Relaxed structures from a DFT study of the etch step *PdF + *F → PdF2(g) (the Pd is an adatom, and takes F from the terrace) on Pd(111) with 1.0 F per nm² on its terrace

They can include metastable forms and reference structures, such as a clean host or a free molecule. Learned potentials proposed many of the starting structures, and made any amorphous part.

A slab (2 F and 65 Pd atoms, net moment 27.2 μB), relaxed in r2SCAN+rVV10 with the first 32 atoms held:
67
Lattice="11.0037 0 0 -5.5019 9.5295 0 0 0 22.5" pbc="T T F"
Pd 0 1.589 6
Pd 2.751 1.589 6
Pd 5.503 1.589 6
Pd 8.254 1.589 6
Pd -1.375 3.971 6
Pd 1.375 3.971 6
Pd 4.127 3.971 6
Pd 6.878 3.971 6
Pd -2.751 6.354 6
Pd 0 6.354 6
Pd 2.751 6.354 6
Pd 5.503 6.354 6
Pd -4.127 8.736 6
Pd -1.376 8.736 6
Pd 1.375 8.736 6
Pd 4.127 8.736 6
Pd 1.375 0.794 8.246
Pd 4.127 0.794 8.246
Pd 6.878 0.794 8.246
Pd 9.629 0.794 8.246
Pd 0 3.177 8.246
Pd 2.751 3.177 8.246
Pd 5.503 3.177 8.246
Pd 8.254 3.177 8.246
Pd -1.375 5.559 8.246
Pd 1.375 5.559 8.246
Pd 4.127 5.559 8.246
Pd 6.878 5.559 8.246
Pd -2.751 7.942 8.246
Pd 0 7.942 8.246
Pd 2.751 7.942 8.246
Pd 5.503 7.942 8.246
Pd 5.495 0.008 10.486
Pd 8.249 -0.001 10.469
Pd -1.376 2.386 10.469
Pd 1.373 2.373 10.458
Pd 4.128 2.402 10.507
Pd 6.878 2.382 10.47
Pd -0.008 4.784 10.487
Pd 2.758 4.761 10.467
Pd 5.486 4.755 10.507
Pd 8.243 4.767 10.486
Pd -4.116 7.134 10.477
Pd -1.368 7.143 10.483
Pd 1.355 7.145 10.486
Pd 4.134 7.155 10.458
Pd -5.497 9.527 10.46
Pd -2.734 9.528 10.478
Pd 1.352 3.891 12.645
Pd 2.808 6.413 12.646
Pd -0.011 1.565 12.721
Pd 2.745 1.572 12.72
Pd 5.509 1.595 12.728
Pd 8.25 1.589 12.726
Pd -1.381 3.941 12.731
Pd 6.875 3.961 12.728
Pd -2.755 6.334 12.743
Pd 5.514 6.367 12.72
Pd -4.134 8.74 12.707
Pd -1.364 8.748 12.743
Pd 1.397 8.754 12.73
Pd 4.141 8.756 12.721
Pd 4.118 3.976 12.842
Pd 0.059 6.316 12.867
F -1.358 7.158 14.363
Pd 1.861 5.278 14.706
F 3.653 4.246 14.947

A slab (2 F and 65 Pd atoms, net moment 27.1 μB), relaxed in r2SCAN+rVV10 with the first 32 atoms held:
67
Lattice="11.0037 0 0 -5.5019 9.5295 0 0 0 22.5" pbc="T T F"
Pd 0 1.589 6
Pd 2.751 1.589 6
Pd 5.503 1.589 6
Pd 8.254 1.589 6
Pd -1.375 3.971 6
Pd 1.375 3.971 6
Pd 4.127 3.971 6
Pd 6.878 3.971 6
Pd -2.751 6.354 6
Pd 0 6.354 6
Pd 2.751 6.354 6
Pd 5.503 6.354 6
Pd -4.127 8.736 6
Pd -1.376 8.736 6
Pd 1.375 8.736 6
Pd 4.127 8.736 6
Pd 1.375 0.794 8.246
Pd 4.127 0.794 8.246
Pd 6.878 0.794 8.246
Pd 9.629 0.794 8.246
Pd 0 3.177 8.246
Pd 2.751 3.177 8.246
Pd 5.503 3.177 8.246
Pd 8.254 3.177 8.246
Pd -1.375 5.559 8.246
Pd 1.375 5.559 8.246
Pd 4.127 5.559 8.246
Pd 6.878 5.559 8.246
Pd -2.751 7.942 8.246
Pd 0 7.942 8.246
Pd 2.751 7.942 8.246
Pd 5.503 7.942 8.246
Pd 5.504 0.016 10.508
Pd 1.38 2.377 10.468
Pd 4.134 2.362 10.472
Pd 6.875 2.362 10.473
Pd 9.629 2.378 10.468
Pd -2.738 4.763 10.457
Pd 0.002 4.767 10.465
Pd 2.742 4.764 10.457
Pd 5.504 4.783 10.5
Pd 4.14 7.134 10.494
Pd 6.869 7.134 10.495
Pd -1.373 7.154 10.467
Pd 1.378 7.154 10.466
Pd -2.772 9.51 10.505
Pd 2.776 9.51 10.505
Pd 5.504 9.521 10.472
Pd 4.028 3.949 12.647
Pd 6.982 3.95 12.647
Pd 0.004 1.59 12.71
Pd 2.749 1.587 12.726
Pd 8.263 1.587 12.725
Pd -1.341 3.969 12.724
Pd 1.348 3.969 12.723
Pd -2.72 6.341 12.716
Pd 2.728 6.341 12.716
Pd 0.004 6.354 12.723
Pd -4.073 8.747 12.737
Pd -1.354 8.728 12.732
Pd 1.362 8.727 12.73
Pd 4.082 8.747 12.737
Pd 5.506 1.592 12.831
Pd 5.506 6.225 12.858
F 5.5 7.933 14.267
Pd 5.505 4.087 14.7
F 5.506 2.026 14.958

A slab (2 F and 65 Pd atoms, net moment 27 μB), relaxed in r2SCAN+rVV10 with the first 32 atoms held:
67
Lattice="11.0037 0 0 -5.5019 9.5295 0 0 0 22.5" pbc="T T F"
Pd 0 1.589 6
Pd 2.751 1.589 6
Pd 5.503 1.589 6
Pd 8.254 1.589 6
Pd -1.375 3.971 6
Pd 1.375 3.971 6
Pd 4.127 3.971 6
Pd 6.878 3.971 6
Pd -2.751 6.354 6
Pd 0 6.354 6
Pd 2.751 6.354 6
Pd 5.503 6.354 6
Pd -4.127 8.736 6
Pd -1.376 8.736 6
Pd 1.375 8.736 6
Pd 4.127 8.736 6
Pd 1.375 0.794 8.246
Pd 4.127 0.794 8.246
Pd 6.878 0.794 8.246
Pd 9.629 0.794 8.246
Pd 0 3.177 8.246
Pd 2.751 3.177 8.246
Pd 5.503 3.177 8.246
Pd 8.254 3.177 8.246
Pd -1.375 5.559 8.246
Pd 1.375 5.559 8.246
Pd 4.127 5.559 8.246
Pd 6.878 5.559 8.246
Pd -2.751 7.942 8.246
Pd 0 7.942 8.246
Pd 2.751 7.942 8.246
Pd 5.503 7.942 8.246
Pd 5.503 0.007 10.472
Pd -1.374 2.382 10.469
Pd 1.374 2.37 10.456
Pd 4.126 2.402 10.507
Pd 6.879 2.383 10.47
Pd -0.01 4.792 10.501
Pd 2.753 4.76 10.469
Pd 5.487 4.756 10.51
Pd 8.249 4.759 10.472
Pd -4.12 7.138 10.465
Pd -1.368 7.145 10.485
Pd 1.361 7.15 10.473
Pd 4.134 7.153 10.46
Pd -5.496 9.525 10.459
Pd -2.724 9.518 10.498
Pd 2.735 9.52 10.505
Pd 2.807 6.409 12.645
Pd -0.013 1.56 12.723
Pd 2.733 1.577 12.725
Pd 5.503 1.606 12.715
Pd 8.261 1.606 12.731
Pd -1.394 3.94 12.743
Pd 1.347 3.874 12.656
Pd 6.877 3.972 12.73
Pd -2.75 6.336 12.716
Pd 5.523 6.364 12.725
Pd -4.135 8.727 12.718
Pd -1.415 8.755 12.736
Pd 1.428 8.775 12.74
Pd 4.16 8.752 12.724
Pd 4.114 3.983 12.842
Pd 0.024 6.258 12.815
F 0.007 7.938 14.28
Pd 1.836 5.284 14.711
F 3.638 4.28 14.944

A molecule (2 F and 1 Pd atoms, net moment 2 μB), relaxed in r2SCAN+rVV10:
3
pbc="F F F"
Pd -0.001 -0.001 0.004
F 1.545 -1.043 0.143
F -1.544 1.044 -0.147

A slab (2 F and 65 Pd atoms, net moment 26.3 μB), relaxed in r2SCAN+rVV10 with the first 32 atoms held:
67
Lattice="11.0037 0 0 -5.5019 9.5295 0 0 0 22.5" pbc="T T F"
Pd 0 1.589 6
Pd 2.751 1.589 6
Pd 5.503 1.589 6
Pd 8.254 1.589 6
Pd -1.375 3.971 6
Pd 1.375 3.971 6
Pd 4.127 3.971 6
Pd 6.878 3.971 6
Pd -2.751 6.354 6
Pd 0 6.354 6
Pd 2.751 6.354 6
Pd 5.503 6.354 6
Pd -4.127 8.736 6
Pd -1.376 8.736 6
Pd 1.375 8.736 6
Pd 4.127 8.736 6
Pd 1.375 0.794 8.246
Pd 4.127 0.794 8.246
Pd 6.878 0.794 8.246
Pd 9.629 0.794 8.246
Pd 0 3.177 8.246
Pd 2.751 3.177 8.246
Pd 5.503 3.177 8.246
Pd 8.254 3.177 8.246
Pd -1.375 5.559 8.246
Pd 1.375 5.559 8.246
Pd 4.127 5.559 8.246
Pd 6.878 5.559 8.246
Pd -2.751 7.942 8.246
Pd 0 7.942 8.246
Pd 2.751 7.942 8.246
Pd 5.503 7.942 8.246
Pd 0.002 -0.001 10.471
Pd 2.75 0.003 10.478
Pd 5.505 0.01 10.494
Pd 8.255 -0.001 10.472
Pd 1.373 2.388 10.48
Pd 4.131 2.381 10.475
Pd 6.871 2.376 10.494
Pd 9.628 2.38 10.47
Pd -2.747 4.761 10.465
Pd 0.013 4.758 10.495
Pd 2.746 4.765 10.48
Pd 5.499 4.765 10.478
Pd -4.123 7.146 10.468
Pd -1.37 7.147 10.465
Pd 4.129 7.147 10.471
Pd 1.378 7.15 10.47
Pd 2.739 1.534 12.702
Pd -0.005 1.575 12.723
Pd 8.268 1.585 12.724
Pd -1.38 3.97 12.722
Pd 4.168 4.01 12.702
Pd 6.901 3.984 12.724
Pd -2.744 6.35 12.72
Pd -0.001 6.36 12.722
Pd 2.761 6.366 12.723
Pd 5.517 6.367 12.727
Pd -4.129 8.717 12.727
Pd -1.374 8.71 12.724
Pd 1.387 8.726 12.724
Pd 4.13 8.735 12.725
Pd 5.522 1.578 12.775
Pd 1.359 3.982 12.768
F 5.126 1.804 14.893
Pd 3.409 2.797 14.862
F 1.696 3.788 14.896

A slab (2 F and 65 Pd atoms, net moment 26.1 μB), relaxed in r2SCAN+rVV10 with the first 32 atoms held:
67
Lattice="11.0037 0 0 -5.5019 9.5295 0 0 0 22.5" pbc="T T F"
Pd 0 1.589 6
Pd 2.751 1.589 6
Pd 5.503 1.589 6
Pd 8.254 1.589 6
Pd -1.375 3.971 6
Pd 1.375 3.971 6
Pd 4.127 3.971 6
Pd 6.878 3.971 6
Pd -2.751 6.354 6
Pd 0 6.354 6
Pd 2.751 6.354 6
Pd 5.503 6.354 6
Pd -4.127 8.736 6
Pd -1.376 8.736 6
Pd 1.375 8.736 6
Pd 4.127 8.736 6
Pd 1.375 0.794 8.246
Pd 4.127 0.794 8.246
Pd 6.878 0.794 8.246
Pd 9.629 0.794 8.246
Pd 0 3.177 8.246
Pd 2.751 3.177 8.246
Pd 5.503 3.177 8.246
Pd 8.254 3.177 8.246
Pd -1.375 5.559 8.246
Pd 1.375 5.559 8.246
Pd 4.127 5.559 8.246
Pd 6.878 5.559 8.246
Pd -2.751 7.942 8.246
Pd 0 7.942 8.246
Pd 2.751 7.942 8.246
Pd 5.503 7.942 8.246
Pd 0.002 0.002 10.465
Pd 2.755 0.002 10.465
Pd -1.375 2.38 10.47
Pd 1.378 2.396 10.495
Pd 4.132 2.38 10.47
Pd 6.88 2.382 10.472
Pd -2.749 4.764 10.471
Pd 0.005 4.758 10.478
Pd 2.75 4.757 10.48
Pd 5.505 4.764 10.471
Pd -4.124 7.147 10.468
Pd -1.371 7.142 10.478
Pd 1.378 7.149 10.476
Pd 4.127 7.142 10.478
Pd 0.012 9.525 10.494
Pd 2.745 9.524 10.494
Pd 0.001 1.579 12.723
Pd 2.76 1.579 12.722
Pd 5.502 1.598 12.724
Pd 8.261 1.598 12.725
Pd -1.386 3.967 12.723
Pd 4.146 3.969 12.723
Pd 6.881 3.969 12.725
Pd -2.764 6.355 12.726
Pd -0.049 6.364 12.703
Pd 2.81 6.365 12.702
Pd 5.525 6.355 12.726
Pd -4.122 8.737 12.72
Pd -1.393 8.745 12.722
Pd 4.154 8.746 12.723
Pd 1.38 3.944 12.767
Pd 1.382 8.753 12.776
F 1.375 4.327 14.896
Pd 1.383 6.306 14.864
F 1.382 8.288 14.892

A slab (2 F and 65 Pd atoms, net moment 26.1 μB), relaxed in r2SCAN+rVV10 with the first 32 atoms held:
67
Lattice="11.0037 0 0 -5.5019 9.5295 0 0 0 22.5" pbc="T T F"
Pd 0 1.589 6
Pd 2.751 1.589 6
Pd 5.503 1.589 6
Pd 8.254 1.589 6
Pd -1.375 3.971 6
Pd 1.375 3.971 6
Pd 4.127 3.971 6
Pd 6.878 3.971 6
Pd -2.751 6.354 6
Pd 0 6.354 6
Pd 2.751 6.354 6
Pd 5.503 6.354 6
Pd -4.127 8.736 6
Pd -1.376 8.736 6
Pd 1.375 8.736 6
Pd 4.127 8.736 6
Pd 1.375 0.794 8.246
Pd 4.127 0.794 8.246
Pd 6.878 0.794 8.246
Pd 9.629 0.794 8.246
Pd 0 3.177 8.246
Pd 2.751 3.177 8.246
Pd 5.503 3.177 8.246
Pd 8.254 3.177 8.246
Pd -1.375 5.559 8.246
Pd 1.375 5.559 8.246
Pd 4.127 5.559 8.246
Pd 6.878 5.559 8.246
Pd -2.751 7.942 8.246
Pd 0 7.942 8.246
Pd 2.751 7.942 8.246
Pd 5.503 7.942 8.246
Pd 2.753 0.013 10.496
Pd 8.255 0 10.472
Pd -1.374 2.381 10.471
Pd 1.38 2.376 10.48
Pd 4.125 2.374 10.479
Pd 6.879 2.381 10.471
Pd -2.749 4.764 10.468
Pd 0.004 4.76 10.479
Pd 2.753 4.766 10.476
Pd 5.502 4.759 10.478
Pd -4.125 7.149 10.464
Pd -1.371 7.149 10.464
Pd 1.389 7.141 10.494
Pd 4.122 7.143 10.49
Pd -5.502 9.528 10.47
Pd 0.005 9.526 10.47
Pd -0.012 1.585 12.723
Pd 5.519 1.585 12.723
Pd 8.256 1.587 12.725
Pd -1.391 3.972 12.725
Pd 1.326 3.983 12.706
Pd 4.182 3.981 12.701
Pd 6.897 3.972 12.726
Pd -2.749 6.355 12.72
Pd -0.021 6.362 12.723
Pd 5.525 6.363 12.72
Pd -4.128 8.726 12.723
Pd -1.367 8.724 12.724
Pd 1.374 8.745 12.725
Pd 4.131 8.744 12.723
Pd 2.753 1.561 12.766
Pd 2.748 6.372 12.775
F 2.75 1.956 14.893
Pd 2.764 3.935 14.866
F 2.78 5.918 14.89
